First-principles data

With spin-polarised G₀W₀@HSE06, we obtain for BiMnO3 (C2/c) (start: HSE06) a height of the lowest empty d state above the conduction band bottom from one-shot GW on top of HSE06 of 0.00 eV.